Simulation summary

EAM (force field) predicts that AgAlCo (No. 156) has a lowest Γ-point phonon frequency excluding acoustic modes (imaginary reported as negative) of 89.34 cm⁻¹. PBE+D3(BJ) predicts that ordered MoSe1.5Te0.5 (No. 156) (-1.5% axial strain along [11-20] at fixed cross-section) has a lowest Γ-point phonon frequency excluding acoustic modes (imaginary reported as negative) of 31.22 cm⁻¹. SevenNet-l3i5 (machine-learned potential) predicts that Hg2SSe3Zn2 (No. 6) has a lowest Γ-point phonon frequency excluding acoustic modes (imaginary reported as negative) of 20.83 cm⁻¹. r2SCAN predicts that Na2Zn (I4/mcm) (remark: doubtful: it relaxed to a cell whose proportions differ from the given one's by over 8%) has a lowest Γ-point phonon frequency excluding acoustic modes (imaginary reported as negative) of 57.09 cm⁻¹. MACE-MPA-0+D3(BJ) (machine-learned potential) gives S3SeSnTi (No. 156) ((0001)-plane biaxial strain: +0.8%) a lowest Γ-point phonon frequency excluding acoustic modes (imaginary reported as negative) of 28.86 cm⁻¹. PBE predicts that CdHgS4Zn2 (No. 156) has a lowest Γ-point phonon frequency excluding acoustic modes (imaginary reported as negative) of 25.37 cm⁻¹. MACE-MPA-0+D3(BJ) (machine-learned potential) gives As2PbSi (No. 160) a lowest Γ-point phonon frequency excluding acoustic modes (imaginary reported as negative) of -27.96 cm⁻¹. PET-OMat-S+D3(BJ) (machine-learned potential) gives ordered In0.75Ga0.25Se (No. 8) (+1.2% [010] uniaxial strain) a lowest Γ-point phonon frequency excluding acoustic modes (imaginary reported as negative) of 38.43 cm⁻¹. optB88-vdW predicts that ZnSnN2 (zinc tin nitride) (No. 166) has a lowest Γ-point phonon frequency excluding acoustic modes (imaginary reported as negative) of 64.89 cm⁻¹. r2SCAN+rVV10 gives ordered W0.5Mo0.5Te2 (No. 187) a lowest Γ-point phonon frequency excluding acoustic modes (imaginary reported as negative) of 22.76 cm⁻¹. LDA gives As3GaIn2 (No. 119) a lowest Γ-point phonon frequency excluding acoustic modes (imaginary reported as negative) of 50.46 cm⁻¹. r2SCAN predicts that ordered In0.5Ga0.5As (No. 156) (+1.5% equibiaxial strain in (11-20), other strain components zero) has a lowest Γ-point phonon frequency excluding acoustic modes (imaginary reported as negative) of 49.41 cm⁻¹.